Crystal  System  Method  Remark  Result
uncovered AlN (10-10) crystal face  etch step *Al + *NH2 + HF(g) → *Al-F + NH3(g) (HF turning NH2 into NH3; once the site has reacted with 2 HF), 0.93 nm² surface cell  rev-vdW-DF2//r²SCAN+rVV10  not checked against measurements  adsorption energy before reaction (negative if bound) -1.14 eV; reaction energy (from the separated reactants to the separated products) -0.67 eV
α-cristobalite SiO2(101) with single silanols (one OH per surface Si) at 4.9 per nm²  reaction O-H* + Cu(hfac)2 → O-Cu(hfac)* + Hhfac (first ligand exchange), 1.63 nm² surface cell  RPBE//r²SCAN+rVV10  not checked against measurements  adsorption energy before reaction (negative if bound) 0.54 eV; reaction energy (from the separated reactants to the separated products) 0.92 eV; reaction energy (from the separated reactants to the adsorbed products, before desorption) 1.39 eV; desorption energy of the gaseous product -0.47 eV
2×1-reconstructed Ge(001), otherwise H-terminated  reaction GeCl4(g) → GeCl3* + Cl* (dissociative adsorption) at the two atoms of one dimer (bare Ge and bare Ge), 2.56 nm² surface cell  rev-vdW-DF2//r²SCAN+rVV10  not checked against measurements  adsorption energy before reaction (negative if bound) -0.43 eV; reaction energy (from the separated reactants to the product) -2.22 eV
H-Si(110) surface with each top Si atom singly terminated  etch step (*Si)(*SiH)2Si• + CH3F(g) → (*Si)(*SiH)2SiF + CH3(g) (the dangling bond taking F from CH3F), 1.25 nm² surface cell  rev-vdW-DF2//r²SCAN+rVV10  not checked against measurements  adsorption energy before reaction (negative if bound) -0.17 eV; reaction energy (from the separated reactants to the separated products) -0.77 eV; reaction energy (from the separated reactants to the adsorbed products, before desorption) -0.90 eV; desorption energy of the gaseous product 0.13 eV